BaSbO3 [I4/m, tetragonal]; r²SCAN; average volume per atom: 15.3 Å³/atom
AlAsTe3 [C2/m, monoclinic]; HSEsol; theoretical Eg: 0.55 eV